Relaxed structures from a DFT study of the etch step (*Ge)(*GeH)GeF2 + HF(g) + HF(g) → (*GeH)GeF3 + *GeH + HF(g) (HF breaking the Ge-Ge back bond, with a second HF as the proton's relay; once the site has reacted with 1 HF) on Ge(110), with one H on each top Ge atom

They can include metastable forms, forms that only their symmetry keeps from distorting, and reference structures, such as a clean host or a free molecule. Many lattices were held, and may come from another functional. Learned potentials proposed many of the starting structures, and made any amorphous part.

A slab (4 F, 60 Ge and 26 H atoms), relaxed in r2SCAN+rVV10 with the first 24 atoms held:
90
Lattice="11.9997 0 0 0 11.3135 0 0 0 27.5" pbc="T T F"
H 2 0.518 6
H 6 0.518 6
H 10 0.518 6
H 0 3.724 6
H 4 3.724 6
H 8 3.724 6
H 2 6.175 6
H 6 6.175 6
H 10 6.175 6
H 0 9.381 6
H 4 9.381 6
H 8 9.381 6
Ge 2 1.414 7.253
Ge 6 1.414 7.253
Ge 10 1.414 7.253
Ge 0 2.828 7.253
Ge 4 2.828 7.253
Ge 8 2.828 7.253
Ge 2 7.071 7.253
Ge 6 7.071 7.253
Ge 10 7.071 7.253
Ge 0 8.485 7.253
Ge 4 8.485 7.253
Ge 8 8.485 7.253
Ge 0.006 4.238 9.232
Ge 4.009 4.233 9.237
Ge 7.994 4.234 9.242
Ge 10 5.65 9.231
Ge 2.009 5.658 9.23
Ge 6 5.662 9.24
Ge 4.009 9.901 9.248
Ge 7.989 9.904 9.241
Ge 11.992 9.917 9.221
Ge 2.006 11.305 9.235
Ge 9.988 11.307 9.225
Ge 5.995 0.013 9.27
Ge 2.009 1.375 11.249
Ge 9.997 1.371 11.235
Ge 0 2.778 11.194
Ge 3.994 2.806 11.23
Ge 8 2.789 11.224
Ge 1.991 7.142 11.169
Ge 6.006 7.087 11.23
Ge 10.004 7.096 11.198
Ge 8.004 8.505 11.248
Ge 11.99 8.527 11.215
Ge 5.996 1.378 11.334
Ge 4.015 8.524 11.277
Ge 11.981 4.234 13.128
Ge 3.908 4.349 13.109
Ge 10.005 5.649 13.149
Ge 1.911 5.708 13.099
Ge 8.003 4.251 13.163
Ge 5.986 5.637 13.19
Ge 8.03 9.843 13.315
Ge 0.013 9.886 13.256
Ge 2.018 11.306 13.286
Ge 10.013 11.299 13.264
Ge 4.001 9.856 13.366
Ge 6.024 11.258 13.386
H 5.106 2.31 14.814
Ge 0.043 2.9 15.142
Ge 3.777 3.069 15.143
Ge 1.943 6.975 15.149
Ge 1.976 1.476 15.228
Ge 10.119 1.468 15.2
Ge 8.225 2.966 15.204
Ge 6.01 6.966 15.214
Ge 10.031 6.978 15.17
Ge 8.028 8.324 15.245
Ge 11.991 8.414 15.204
Ge 3.97 8.282 15.257
Ge 6.518 1.297 15.467
F 4.284 11.183 16.246
H 1.895 5.996 16.348
F 7.432 11.263 16.344
H 0.011 3.82 16.386
H 4.01 3.883 16.424
H 8.234 3.88 16.446
H 6.025 6.01 16.431
H 10.083 6.035 16.396
H 10.128 0.631 16.496
H 11.987 9.29 16.48
H 1.908 0.699 16.552
H 3.878 8.947 16.636
H 8.113 9.076 16.581
F 5.8 1.726 17.03
H 4.75 10.874 17.023
H 6.595 10.652 17.453
F 5.866 10.269 17.956

A slab (4 F, 60 Ge and 26 H atoms), relaxed in r2SCAN+rVV10 with the first 24 atoms held:
90
Lattice="11.9997 0 0 0 11.3135 0 0 0 27.5" pbc="T T F"
H 2 0.518 6
H 6 0.518 6
H 10 0.518 6
H 0 3.724 6
H 4 3.724 6
H 8 3.724 6
H 2 6.175 6
H 6 6.175 6
H 10 6.175 6
H 0 9.381 6
H 4 9.381 6
H 8 9.381 6
Ge 2 1.414 7.253
Ge 6 1.414 7.253
Ge 10 1.414 7.253
Ge 0 2.828 7.253
Ge 4 2.828 7.253
Ge 8 2.828 7.253
Ge 2 7.071 7.253
Ge 6 7.071 7.253
Ge 10 7.071 7.253
Ge 0 8.485 7.253
Ge 4 8.485 7.253
Ge 8 8.485 7.253
Ge 1.998 -0.001 9.239
Ge 9.997 0.006 9.236
Ge 0.002 4.243 9.235
Ge 4.001 4.246 9.234
Ge 1.999 5.657 9.236
Ge 6.003 5.654 9.237
Ge 10.004 5.655 9.241
Ge 4 9.9 9.236
Ge 8.004 9.899 9.237
Ge 11.992 9.903 9.236
Ge 6 11.31 9.229
Ge 8.002 4.241 9.25
Ge 2 1.415 11.233
Ge 5.993 1.402 11.222
Ge 10.005 1.413 11.236
Ge 0.001 2.835 11.235
Ge 3.999 2.831 11.228
Ge 1.99 7.086 11.217
Ge 6.01 7.069 11.228
Ge 10.004 7.051 11.248
Ge 4.004 8.482 11.229
Ge 8.014 8.477 11.23
Ge 11.995 8.495 11.234
Ge 7.993 2.812 11.253
Ge 7.945 4.247 13.249
Ge 11.997 4.237 13.242
Ge 3.964 4.289 13.192
Ge 1.969 5.695 13.215
Ge 5.967 5.689 13.249
Ge 0.019 9.902 13.237
Ge 4.011 9.879 13.234
Ge 8.019 9.865 13.236
Ge 2.029 11.311 13.224
Ge 6.023 11.255 13.166
Ge 10.006 11.296 13.215
Ge 9.987 5.649 13.271
H 6.059 0.847 14.407
Ge 2.068 1.406 15.21
Ge 10.109 1.369 15.207
Ge 0.074 2.784 15.204
Ge 1.994 7.097 15.215
Ge 6 7.099 15.236
Ge 10.006 7.105 15.239
Ge 0.004 8.491 15.223
Ge 3.997 8.478 15.229
Ge 8.003 8.483 15.247
Ge 3.845 3.04 15.261
Ge 8.36 3.046 15.364
H 5.228 2.392 15.46
H 8.904 4.12 16.343
H 3.604 4.017 16.423
H 2.08 0.529 16.48
H 10.072 0.48 16.467
H 0.036 3.668 16.473
H 1.989 6.178 16.458
H 5.991 6.157 16.465
H 10.046 6.22 16.506
H 0.003 9.402 16.473
H 3.994 9.403 16.467
H 8.002 9.41 16.479
F 6.107 0.521 16.89
Ge 6.881 2.067 17.043
F 5.78 3.019 17.975
F 8.035 1.632 18.315
F 9.069 10.568 18.441
H 8.672 0.104 18.49

A slab (4 F, 60 Ge and 26 H atoms), relaxed in r2SCAN+rVV10 with the first 24 atoms held:
90
Lattice="11.9997 0 0 0 11.3135 0 0 0 27.5" pbc="T T F"
H 2 0.518 6
H 6 0.518 6
H 10 0.518 6
H 0 3.724 6
H 4 3.724 6
H 8 3.724 6
H 2 6.175 6
H 6 6.175 6
H 10 6.175 6
H 0 9.381 6
H 4 9.381 6
H 8 9.381 6
Ge 2 1.414 7.253
Ge 6 1.414 7.253
Ge 10 1.414 7.253
Ge 0 2.828 7.253
Ge 4 2.828 7.253
Ge 8 2.828 7.253
Ge 2 7.071 7.253
Ge 6 7.071 7.253
Ge 10 7.071 7.253
Ge 0 8.485 7.253
Ge 4 8.485 7.253
Ge 8 8.485 7.253
Ge 2 0.002 9.237
Ge 9.996 0.003 9.237
Ge 0.003 4.244 9.233
Ge 4.001 4.244 9.238
Ge 8 4.24 9.248
Ge 2 5.658 9.237
Ge 6 5.653 9.235
Ge 10.003 5.653 9.237
Ge 3.998 9.9 9.236
Ge 8 9.9 9.236
Ge 11.997 9.906 9.233
Ge 5.998 11.312 9.234
Ge 2.005 1.415 11.232
Ge 5.989 1.4 11.235
Ge 10.007 1.415 11.234
Ge 0.004 2.834 11.23
Ge 4 2.833 11.238
Ge 7.991 2.809 11.247
Ge 1.994 7.074 11.227
Ge 5.997 7.065 11.227
Ge 10.007 7.064 11.231
Ge 0.002 8.495 11.227
Ge 3.998 8.483 11.231
Ge 8.005 8.471 11.222
Ge 2.029 0.001 13.222
Ge 3.966 4.25 13.233
Ge 11.992 4.235 13.234
Ge 7.946 4.276 13.217
Ge 1.977 5.674 13.226
Ge 5.951 5.683 13.248
Ge 9.993 5.664 13.245
Ge 0.023 9.908 13.222
Ge 4.002 9.869 13.243
Ge 8.011 9.866 13.219
Ge 6.012 11.25 13.184
Ge 10.001 11.291 13.208
H 6.068 0.814 14.449
Ge 2.045 1.387 15.22
Ge 10.098 1.374 15.194
Ge 0.072 2.78 15.19
Ge 1.998 7.084 15.218
Ge 6.002 7.093 15.235
Ge 10.02 7.115 15.216
Ge 0.019 8.494 15.202
Ge 3.996 8.469 15.244
Ge 8.005 8.477 15.22
Ge 3.853 2.986 15.31
Ge 8.431 3.132 15.333
H 5.219 2.319 15.538
H 9.132 4.221 16.188
H 1.971 0.488 16.464
H 10.02 0.513 16.474
H 0.016 3.667 16.457
H 3.589 3.982 16.452
H 1.964 6.172 16.467
H 6.022 6.153 16.466
H 10.058 6.243 16.492
H 0.009 9.4 16.456
H 3.982 9.389 16.482
H 7.998 9.409 16.454
F 6.484 0.724 17.172
Ge 7.108 2.378 17.22
H 4.953 0.384 17.656
F 4.038 0.236 17.807
F 5.819 3.22 18.004
F 8.265 2.209 18.496

A slab (4 F, 60 Ge and 26 H atoms), relaxed in r2SCAN+rVV10 with the first 24 atoms held:
90
Lattice="11.9997 0 0 0 11.3135 0 0 0 27.5" pbc="T T F"
H 2 0.518 6
H 6 0.518 6
H 10 0.518 6
H 0 3.724 6
H 4 3.724 6
H 8 3.724 6
H 2 6.175 6
H 6 6.175 6
H 10 6.175 6
H 0 9.381 6
H 4 9.381 6
H 8 9.381 6
Ge 2 1.414 7.253
Ge 6 1.414 7.253
Ge 10 1.414 7.253
Ge 0 2.828 7.253
Ge 4 2.828 7.253
Ge 8 2.828 7.253
Ge 2 7.071 7.253
Ge 6 7.071 7.253
Ge 10 7.071 7.253
Ge 0 8.485 7.253
Ge 4 8.485 7.253
Ge 8 8.485 7.253
Ge 9.993 0 9.235
Ge 0.002 4.245 9.234
Ge 4.001 4.246 9.237
Ge 7.999 4.242 9.249
Ge 2.001 5.66 9.236
Ge 6.001 5.658 9.241
Ge 10 5.656 9.238
Ge 3.999 9.893 9.242
Ge 8.001 9.892 9.242
Ge 11.997 9.907 9.232
Ge 2.004 11.312 9.236
Ge 5.999 11.302 9.223
Ge 2.01 1.411 11.23
Ge 5.991 1.385 11.215
Ge 9.999 1.412 11.233
Ge 0.003 2.817 11.22
Ge 4.009 2.828 11.231
Ge 7.981 2.808 11.245
Ge 1.994 7.078 11.225
Ge 6.003 7.072 11.237
Ge 10.007 7.065 11.233
Ge 0.002 8.497 11.226
Ge 8.007 8.482 11.245
Ge 4.003 8.49 11.251
Ge 11.993 4.202 13.226
Ge 3.98 4.266 13.212
Ge 7.939 4.276 13.217
Ge 10.002 5.637 13.227
Ge 1.967 5.651 13.201
Ge 0.022 9.906 13.225
Ge 2.031 11.311 13.223
Ge 6.012 11.281 13.192
Ge 9.998 11.289 13.212
Ge 5.957 5.709 13.271
Ge 4.01 9.88 13.271
Ge 8.003 9.877 13.255
H 6.069 0.947 14.376
Ge 2.067 1.397 15.212
Ge 10.087 1.353 15.214
Ge 0.065 2.763 15.207
Ge 1.983 7.047 15.186
Ge 10.022 7.08 15.19
Ge 0.013 8.467 15.185
Ge 8.029 8.461 15.243
Ge 3.847 3.031 15.297
Ge 8.439 3.136 15.337
Ge 5.997 7.116 15.274
Ge 3.96 8.45 15.255
H 5.217 2.397 15.598
H 9.203 4.232 16.132
F 5.952 10.557 16.282
H 3.524 4.026 16.425
H 1.935 6.142 16.44
H 0.007 9.362 16.448
H 2.07 0.505 16.475
H 10.01 0.489 16.492
H 0.019 3.663 16.464
H 6.011 6.159 16.488
H 10.084 6.216 16.47
H 3.812 9.308 16.523
H 8.153 9.334 16.506
H 6.008 0.005 16.842
Ge 7.077 2.77 17.324
F 6.152 1.303 17.682
F 5.971 3.981 17.871
F 8.219 2.671 18.621

A slab (4 F, 60 Ge and 26 H atoms), relaxed in r2SCAN+rVV10 with the first 24 atoms held:
90
Lattice="11.9997 0 0 0 11.3135 0 0 0 27.5" pbc="T T F"
H 2 0.518 6
H 6 0.518 6
H 10 0.518 6
H 0 3.724 6
H 4 3.724 6
H 8 3.724 6
H 2 6.175 6
H 6 6.175 6
H 10 6.175 6
H 0 9.381 6
H 4 9.381 6
H 8 9.381 6
Ge 2 1.414 7.253
Ge 6 1.414 7.253
Ge 10 1.414 7.253
Ge 0 2.828 7.253
Ge 4 2.828 7.253
Ge 8 2.828 7.253
Ge 2 7.071 7.253
Ge 6 7.071 7.253
Ge 10 7.071 7.253
Ge 0 8.485 7.253
Ge 4 8.485 7.253
Ge 8 8.485 7.253
Ge 9.991 0.008 9.237
Ge 0.001 4.236 9.234
Ge 4.005 4.242 9.232
Ge 7.998 4.234 9.247
Ge 10.002 5.648 9.232
Ge 1.998 5.656 9.235
Ge 6.005 5.658 9.238
Ge 4.005 9.905 9.232
Ge 7.999 9.903 9.246
Ge 11.984 9.912 9.226
Ge 1.999 11.303 9.23
Ge 5.998 0.009 9.259
Ge 2.002 1.39 11.228
Ge 0.009 2.81 11.223
Ge 3.983 2.829 11.229
Ge 8.005 2.805 11.246
Ge 1.973 7.131 11.184
Ge 6.018 7.079 11.225
Ge 10.006 7.055 11.226
Ge 4.009 8.49 11.22
Ge 8.022 8.486 11.246
Ge 11.977 8.522 11.224
Ge 5.996 1.409 11.291
Ge 10.004 1.392 11.255
Ge 3.902 4.382 13.109
Ge 0.022 4.243 13.194
Ge 7.974 4.216 13.238
Ge 10.003 5.607 13.199
Ge 5.984 5.65 13.203
Ge 1.928 5.78 13.186
Ge 2.019 11.302 13.238
Ge 10.009 0 13.276
Ge 3.99 9.847 13.254
Ge 8.046 9.825 13.303
Ge 0.005 9.893 13.257
Ge 6.015 11.212 13.252
H 5.238 2.506 14.959
Ge 3.801 3.087 15.125
Ge 2.048 1.433 15.203
Ge 10.105 1.449 15.248
Ge 0.076 2.846 15.186
Ge 6.01 7.019 15.202
Ge 10.053 6.985 15.184
Ge 1.991 7.11 15.241
Ge 4.032 8.43 15.233
Ge 11.982 8.468 15.239
Ge 8.127 2.867 15.284
Ge 8.049 8.333 15.259
Ge 6.481 1.057 15.377
F 7.493 11.191 16.238
H 0.088 3.758 16.436
H 3.867 3.926 16.416
H 1.979 6.127 16.434
H 5.969 6.076 16.43
H 10.101 6.058 16.424
H 2.109 0.598 16.497
H 10.152 0.577 16.518
H 8.059 3.768 16.536
H 4.113 9.366 16.451
H 11.899 9.372 16.485
H 8.111 9.08 16.596
F 5.229 0.924 16.688
H 4.719 0.048 17.864
F 2.062 9.761 17.981
H 2.874 10.163 18.242
F 4.31 10.877 18.577

A slab (4 F, 60 Ge and 26 H atoms), relaxed in r2SCAN+rVV10 with the first 24 atoms held:
90
Lattice="11.9997 0 0 0 11.3135 0 0 0 27.5" pbc="T T F"
H 2 0.518 6
H 6 0.518 6
H 10 0.518 6
H 0 3.724 6
H 4 3.724 6
H 8 3.724 6
H 2 6.175 6
H 6 6.175 6
H 10 6.175 6
H 0 9.381 6
H 4 9.381 6
H 8 9.381 6
Ge 2 1.414 7.253
Ge 6 1.414 7.253
Ge 10 1.414 7.253
Ge 0 2.828 7.253
Ge 4 2.828 7.253
Ge 8 2.828 7.253
Ge 2 7.071 7.253
Ge 6 7.071 7.253
Ge 10 7.071 7.253
Ge 0 8.485 7.253
Ge 4 8.485 7.253
Ge 8 8.485 7.253
Ge 9.99 0.009 9.237
Ge 0.005 4.235 9.233
Ge 4.009 4.239 9.233
Ge 7.998 4.233 9.249
Ge 10.004 5.644 9.228
Ge 2.002 5.654 9.232
Ge 6.006 5.658 9.24
Ge 4.006 9.904 9.233
Ge 8 9.903 9.243
Ge 11.985 9.916 9.226
Ge 2.001 11.307 9.234
Ge 5.999 0.009 9.26
Ge 2.007 1.395 11.233
Ge 0.009 2.806 11.219
Ge 3.992 2.833 11.235
Ge 10.01 7.048 11.221
Ge 1.971 7.132 11.176
Ge 6.017 7.078 11.232
Ge 4.008 8.49 11.224
Ge 8.027 8.476 11.233
Ge 11.976 8.523 11.223
Ge 6 1.401 11.296
Ge 10.002 1.394 11.253
Ge 8.001 2.809 11.252
Ge 3.9 4.399 13.109
Ge 0.013 4.224 13.195
Ge 7.964 4.222 13.245
Ge 10.001 5.601 13.195
Ge 5.981 5.674 13.231
Ge 1.913 5.764 13.164
Ge 6.042 11.19 13.248
Ge 2.029 11.311 13.246
Ge 3.996 9.849 13.259
Ge 8.065 9.811 13.283
Ge 0.016 9.893 13.257
Ge 10.016 11.309 13.271
H 5.17 2.343 14.625
Ge 3.839 3.037 15.081
Ge 2.046 1.429 15.225
Ge 10.089 1.444 15.244
Ge 0.068 2.834 15.196
Ge 10.055 6.973 15.182
Ge 1.996 7.08 15.21
Ge 6 7.052 15.239
Ge 8.063 8.335 15.248
Ge 4.005 8.444 15.248
Ge 11.992 8.445 15.224
Ge 8.108 2.86 15.281
Ge 6.423 1.094 15.354
F 7.398 11.214 16.35
H 0.063 3.755 16.44
H 4.174 3.767 16.393
H 1.981 6.096 16.405
H 10.103 6.05 16.424
H 2.145 0.601 16.519
H 10.122 0.562 16.51
H 8.046 3.748 16.543
H 5.973 6.107 16.464
H 11.937 9.341 16.484
H 3.965 9.376 16.472
F 5.173 0.993 16.603
H 8.187 9.107 16.567
H 6.57 10.533 17.497
F 6.085 10.029 18.146
H 4.495 10.535 18.373
F 3.57 10.66 18.482

A slab (4 F, 60 Ge and 26 H atoms), relaxed in r2SCAN+rVV10 with the first 24 atoms held:
90
Lattice="11.9997 0 0 0 11.3135 0 0 0 27.5" pbc="T T F"
H 2 0.518 6
H 6 0.518 6
H 10 0.518 6
H 0 3.724 6
H 4 3.724 6
H 8 3.724 6
H 2 6.175 6
H 6 6.175 6
H 10 6.175 6
H 0 9.381 6
H 4 9.381 6
H 8 9.381 6
Ge 2 1.414 7.253
Ge 6 1.414 7.253
Ge 10 1.414 7.253
Ge 0 2.828 7.253
Ge 4 2.828 7.253
Ge 8 2.828 7.253
Ge 2 7.071 7.253
Ge 6 7.071 7.253
Ge 10 7.071 7.253
Ge 0 8.485 7.253
Ge 4 8.485 7.253
Ge 8 8.485 7.253
Ge 9.99 0.006 9.237
Ge -0.001 4.237 9.232
Ge 4.006 4.242 9.234
Ge 7.997 4.234 9.249
Ge 1.998 5.655 9.231
Ge 6.005 5.658 9.241
Ge 10 5.65 9.233
Ge 4.007 9.903 9.234
Ge 8.001 9.897 9.248
Ge 11.986 9.911 9.228
Ge 2.001 11.303 9.231
Ge 6.002 0.003 9.251
Ge 2.001 1.393 11.227
Ge 0.003 2.805 11.216
Ge 3.991 2.82 11.227
Ge 1.978 7.125 11.181
Ge 6.016 7.075 11.236
Ge 10.004 7.056 11.227
Ge 4.01 8.49 11.225
Ge 11.978 8.518 11.226
Ge 6.001 1.403 11.274
Ge 9.997 1.392 11.252
Ge 8.001 2.813 11.253
Ge 8.019 8.486 11.253
Ge 3.926 4.351 13.124
Ge 0.015 4.234 13.182
Ge 9.999 5.607 13.198
Ge 1.938 5.735 13.155
Ge 5.98 5.667 13.234
Ge 6.008 11.216 13.235
Ge 2.015 11.305 13.237
Ge 10 0.008 13.277
Ge 7.969 4.22 13.251
Ge 3.98 9.849 13.261
Ge 8.039 9.826 13.311
Ge 11.997 9.898 13.255
Ge 2.043 1.429 15.207
H 5.245 2.578 15.193
Ge 0.076 2.852 15.18
Ge 3.774 3.105 15.175
Ge 5.977 7.041 15.243
Ge 10.024 6.981 15.187
Ge 1.974 7.068 15.191
Ge 3.981 8.434 15.246
Ge 11.972 8.439 15.212
Ge 6.473 1.086 15.34
Ge 10.107 1.457 15.25
Ge 8.134 2.887 15.309
Ge 8.027 8.338 15.277
F 7.6 11.206 16.127
H 0.093 3.769 16.426
H 3.699 4.005 16.424
H 1.953 6.107 16.403
H 10.095 6.057 16.427
H 2.093 0.592 16.502
H 10.198 0.575 16.509
H 8.045 3.794 16.549
H 5.938 6.094 16.465
H 11.943 9.331 16.476
H 3.933 9.354 16.479
H 8.111 9.073 16.618
F 5.301 0.742 16.66
H 7.989 0.545 17.65
H 5.643 10.719 17.631
F 5.834 9.91 18.067
F 8.138 1.248 18.252

A slab (4 F, 60 Ge and 26 H atoms), relaxed in r2SCAN+rVV10 with the first 24 atoms held:
90
Lattice="11.9997 0 0 0 11.3135 0 0 0 27.5" pbc="T T F"
H 2 0.518 6
H 6 0.518 6
H 10 0.518 6
H 0 3.724 6
H 4 3.724 6
H 8 3.724 6
H 2 6.175 6
H 6 6.175 6
H 10 6.175 6
H 0 9.381 6
H 4 9.381 6
H 8 9.381 6
Ge 2 1.414 7.253
Ge 6 1.414 7.253
Ge 10 1.414 7.253
Ge 0 2.828 7.253
Ge 4 2.828 7.253
Ge 8 2.828 7.253
Ge 2 7.071 7.253
Ge 6 7.071 7.253
Ge 10 7.071 7.253
Ge 0 8.485 7.253
Ge 4 8.485 7.253
Ge 8 8.485 7.253
Ge 9.991 0.007 9.238
Ge 0.002 4.236 9.234
Ge 4.007 4.242 9.233
Ge 7.999 4.235 9.247
Ge 10.003 5.65 9.232
Ge 2 5.655 9.234
Ge 6.006 5.658 9.238
Ge 4.006 9.905 9.233
Ge 8.001 9.898 9.248
Ge 11.985 9.912 9.227
Ge 1.999 11.303 9.229
Ge 6.001 0.005 9.255
Ge 2.006 1.391 11.228
Ge 0.009 2.806 11.219
Ge 3.992 2.823 11.227
Ge 8.004 2.812 11.25
Ge 1.98 7.126 11.184
Ge 6.019 7.077 11.228
Ge 10.007 7.055 11.226
Ge 4.013 8.49 11.223
Ge 8.021 8.486 11.25
Ge 11.981 8.517 11.225
Ge 6.002 1.406 11.282
Ge 10.001 1.392 11.255
Ge 3.932 4.362 13.117
Ge 0.023 4.236 13.189
Ge 7.968 4.233 13.237
Ge 10.006 5.607 13.197
Ge 1.947 5.747 13.168
Ge 5.983 5.683 13.227
Ge 6.012 11.217 13.244
Ge 2.025 11.301 13.237
Ge 3.991 9.842 13.263
Ge 8.04 9.819 13.31
Ge 0.005 9.898 13.25
Ge 10.002 11.31 13.275
Ge 2.057 1.432 15.201
Ge 10.103 1.449 15.243
H 5.254 2.588 15.174
Ge 0.078 2.838 15.18
Ge 3.787 3.113 15.163
Ge 10.037 6.984 15.183
Ge 1.99 7.087 15.206
Ge 11.981 8.447 15.211
Ge 8.135 2.883 15.279
Ge 5.997 7.028 15.259
Ge 8.04 8.337 15.279
Ge 4.012 8.433 15.255
Ge 6.496 1.065 15.362
F 7.546 11.203 16.192
H 0.092 3.751 16.43
H 3.7 4.017 16.408
H 5.956 6.031 16.434
H 1.964 6.123 16.415
H 10.107 6.058 16.422
H 2.114 0.597 16.497
H 10.151 0.583 16.517
H 8.062 3.783 16.532
H 11.938 9.345 16.469
H 3.978 9.386 16.47
H 8.152 9.1 16.601
F 5.27 0.817 16.683
H 5.557 11.175 17.858
F 5.939 8.134 18.081
H 5.853 9.051 18.299
F 5.655 10.594 18.611

A slab (3 F, 60 Ge and 25 H atoms), relaxed in r2SCAN+rVV10 with the first 24 atoms held:
88
Lattice="11.9997 0 0 0 11.3135 0 0 0 27.5" pbc="T T F"
H 2 0.518 6
H 6 0.518 6
H 10 0.518 6
H 0 3.724 6
H 4 3.724 6
H 8 3.724 6
H 2 6.175 6
H 6 6.175 6
H 10 6.175 6
H 0 9.381 6
H 4 9.381 6
H 8 9.381 6
Ge 2 1.414 7.253
Ge 6 1.414 7.253
Ge 10 1.414 7.253
Ge 0 2.828 7.253
Ge 4 2.828 7.253
Ge 8 2.828 7.253
Ge 2 7.071 7.253
Ge 6 7.071 7.253
Ge 10 7.071 7.253
Ge 0 8.485 7.253
Ge 4 8.485 7.253
Ge 8 8.485 7.253
Ge 1.998 -0.001 9.238
Ge 9.996 0.006 9.237
Ge 0.001 4.243 9.235
Ge 3.998 4.246 9.234
Ge 1.998 5.659 9.236
Ge 6 5.653 9.237
Ge 10.001 5.653 9.239
Ge 4 9.899 9.236
Ge 8.003 9.899 9.237
Ge 11.992 9.903 9.235
Ge 5.999 11.309 9.227
Ge 8 4.24 9.252
Ge 2.005 1.414 11.234
Ge 5.992 1.401 11.218
Ge 10.006 1.415 11.236
Ge 0.005 2.834 11.234
Ge 4 2.834 11.23
Ge 1.99 7.087 11.218
Ge 6.006 7.066 11.231
Ge 10.002 7.051 11.244
Ge 4.003 8.483 11.232
Ge 8.011 8.474 11.227
Ge 11.993 8.494 11.231
Ge 7.991 2.812 11.256
Ge 2.036 -0.001 13.229
Ge 0.001 4.233 13.243
Ge 3.962 4.28 13.202
Ge 1.973 5.693 13.215
Ge 0.023 9.907 13.229
Ge 4.016 9.877 13.239
Ge 8.019 9.87 13.227
Ge 6.023 11.259 13.164
Ge 10.008 11.298 13.214
Ge 7.941 4.238 13.26
Ge 9.985 5.638 13.261
Ge 5.966 5.683 13.252
H 6.063 0.854 14.401
Ge 2.066 1.407 15.216
Ge 10.1 1.373 15.206
Ge 0.071 2.778 15.205
Ge 2.004 7.094 15.214
Ge 6.006 7.093 15.242
Ge 10.013 7.099 15.222
Ge 0.011 8.486 15.206
Ge 4.007 8.478 15.239
Ge 8.008 8.478 15.229
Ge 3.854 3.027 15.271
H 5.226 2.362 15.447
Ge 8.347 3.046 15.384
H 8.934 4.127 16.329
H 3.62 4.007 16.432
H 2.07 0.52 16.481
H 10.066 0.482 16.466
H 0.028 3.668 16.47
H 1.98 6.176 16.459
H 6.014 6.159 16.477
H 10.049 6.226 16.499
H 0.002 9.393 16.46
H 3.996 9.401 16.479
H 8.009 9.404 16.466
F 6.218 0.467 16.844
Ge 6.944 2.027 17.096
F 5.74 2.904 17.978
F 8.097 1.658 18.341

A slab (3 F, 60 Ge and 25 H atoms), relaxed in r2SCAN+rVV10 with the first 24 atoms held:
88
Lattice="11.9997 0 0 0 11.3135 0 0 0 27.5" pbc="T T F"
H 2 0.518 6
H 6 0.518 6
H 10 0.518 6
H 0 3.724 6
H 4 3.724 6
H 8 3.724 6
H 2 6.175 6
H 6 6.175 6
H 10 6.175 6
H 0 9.381 6
H 4 9.381 6
H 8 9.381 6
Ge 2 1.414 7.253
Ge 6 1.414 7.253
Ge 10 1.414 7.253
Ge 0 2.828 7.253
Ge 4 2.828 7.253
Ge 8 2.828 7.253
Ge 2 7.071 7.253
Ge 6 7.071 7.253
Ge 10 7.071 7.253
Ge 0 8.485 7.253
Ge 4 8.485 7.253
Ge 8 8.485 7.253
Ge 1.998 0 9.238
Ge 9.996 0.005 9.237
Ge 0.001 4.243 9.235
Ge 3.999 4.244 9.234
Ge 1.999 5.658 9.236
Ge 6.001 5.652 9.235
Ge 10.003 5.655 9.24
Ge 3.999 9.899 9.236
Ge 8.002 9.898 9.236
Ge 11.993 9.903 9.235
Ge 6 11.31 9.229
Ge 8.001 4.24 9.251
Ge 2.004 1.414 11.233
Ge 5.993 1.402 11.223
Ge 10.007 1.415 11.235
Ge 0.004 2.835 11.235
Ge 4.001 2.832 11.228
Ge 1.99 7.083 11.219
Ge 6.008 7.063 11.228
Ge 10.005 7.053 11.245
Ge 4.004 8.479 11.229
Ge 8.011 8.473 11.226
Ge 11.996 8.494 11.231
Ge 7.993 2.812 11.254
Ge 11.998 4.231 13.247
Ge 3.965 4.274 13.2
Ge 1.973 5.686 13.216
Ge 5.964 5.681 13.247
Ge 0.022 9.909 13.228
Ge 4.013 9.874 13.233
Ge 8.014 9.87 13.224
Ge 2.035 11.312 13.225
Ge 6.019 11.258 13.17
Ge 10.004 11.297 13.214
Ge 7.943 4.245 13.251
Ge 9.986 5.643 13.262
H 6.059 0.836 14.42
Ge 2.072 1.406 15.212
Ge 10.094 1.375 15.203
Ge 0.072 2.771 15.207
Ge 2.002 7.091 15.212
Ge 6.003 7.093 15.234
Ge 10.012 7.105 15.224
Ge 0.013 8.487 15.204
Ge 4.003 8.476 15.231
Ge 8.004 8.479 15.226
Ge 3.863 3.023 15.269
Ge 8.369 3.075 15.38
H 5.23 2.356 15.464
H 9.01 4.165 16.279
H 3.614 4.011 16.421
H 2.082 0.517 16.475
H 10.046 0.49 16.467
H 0.029 3.66 16.473
H 1.979 6.176 16.459
H 6.01 6.157 16.468
H 10.049 6.235 16.501
H 0.008 9.395 16.458
H 4 9.402 16.469
H 7.996 9.407 16.462
F 6.294 0.554 16.932
Ge 6.986 2.133 17.145
F 5.755 3.02 17.978
F 8.131 1.835 18.414
